[GGA-PBEsol] tetragonal Ca4PS2Cl (I4/mmm, #139): Debye temperature (elastic) = 429.3 K
[r²SCAN] Zr8Zn2GaPd (P422): formation energy = -0.34 eV per atom
[r²SCAN] hexagonal ordered Nb2In0.5Ga0.5C (P-6m2, #187), -1.6% biaxial strain in the (0001) plane: electronic density of states near the Fermi level (within about 0.2 eV) = 0.420 states/eV per atom, strain-induced change in total energy = 7.283 meV/atom, avg. in-plane stress (+ = tension) = -4.835 GPa
[r²SCAN] hexagonal UCoAl (P-62m, #189), +2.25% biaxial strain in the (0001) plane, other dimensions held (remark: doubtful: a reported test of magnetic order or of stability may not show what is said of it): maximum atom-resolved spin moment = 1.944 Bohr magnetons